Calculations on interstitial H near the interface of amorphous HfO2 on amorphous InGa3Zn2O8 (1.1 Å into the amorphous InGa3Zn2O8 from interface 1, bonded to 1 O at charge +1, bonded to 2 Zn at charge -1, Fermi level at the VBM of amorphous InGa3Zn2O8, against H2 molecules) with HSE (remark: one site in one model; not checked against measurements) yield a ΔEf, charge state +1 of -3.60 eV and a ΔEf, charge state -1 of 4.14 eV. With rev-vdW-DF2//r2SCAN+rVV10, we obtain for the reaction SiH3* → SiH* + H2(g) (elimination from an adsorbed fragment; the group's H leaves with one of its own H atoms) at the two atoms of one dimer (Ge-SiH3 and Ge-H) on 2×1-reconstructed Si(001), otherwise H-terminated (2.36 nm² supercell) (remark: not checked against measurements; other bonds change too) a reverse barrier from the adsorbed products of 0.35 eV. Calculations on Mg on Ga's site next to interstitial H in β-Ga2O3 in C2/m (charge +1, spin 1/2, on the Ga site with 6 O at a mean 2.00 Å, about C1 symmetry, nucleus: O with 2 Ga at 1.92 to 2.11 Å and 1 Mg at 2.13 Å, with the most spin) with r2SCAN on HSE06 geometries (remark: in a test radical the isotropic part was over 25% off the all-electron value) yield an a_iso(¹⁷O) of -91.7 MHz and an anisotropic part b of the ¹⁷O hyperfine interaction (A∥ = a_iso + 2b) of -111 MHz. Calculations on the Σ3 (112)[1-10] symmetric tilt grain boundary in diamond-cubic Si with r²SCAN (remark: a lower structure may exist) yield a minimum Si-Si separation of 2.30 Å. With PBEsol on HSE06 geometries, we obtain for C on Si's site in alpha-quartz SiO2 in P3221 (charge +1, spin 1/2, about C1 symmetry, nucleus: Si with 4 O at 1.61 to 1.62 Å, 4.15 Å from the atom with the most spin) (remark: the isotropic part lacks core polarization) an A_iso(²⁹Si) of -0.36 MHz and an anisotropic HF interaction constant b for ²⁹Si (defined by A∥ = a + 2b) of -0.36 MHz. Calculations on gas-phase dissociative ionisation to a cation made up of loosely bound fragments (GaH3(PH3) + e⁻ → GaH3⁺ + PH3 + 2e⁻) with PBE0-D3(BJ)//ωB97X-D3(BJ) (remark: not checked against measurements) yield a thermodynamic threshold (T = 0 K) of 10.63 eV. Calculations on an extra Ru atom in amorphous La2O3 (charge +4, mean over cells' lowest sites) with r²SCAN (remark: a learned potential made the glass) yield a q_Bader(Ru) of 1.65 e and a net magnetic moment (spin) of 2 μ_B. Calculations on an O atom (bonded to 1 In and 3 Zn; 2.58 Å from the defect) at an O vacancy holding one H (charge -1; as H on metal; the missing O was bonded to 1 In, 1 Ga and 2 Zn; nearest metals In at 1.9 Å, Ga at 1.9 Å, Zn at 2.4 Å, Zn at 2.4 Å and Zn at 3.4 Å) in amorphous In-Ga-Zn oxide (In:Ga:Zn = 2:1:3) with HSE06 on r2SCAN geometries (remark: such values missed their lab check; a learned potential made the glass; it may ionize in a larger cell; metals trap two of the electrons, and in HSE06 such forms are almost never as stable as charge +1; the sign means little, as η is near 1) yield a ¹⁷O C_Q of 1.76 MHz.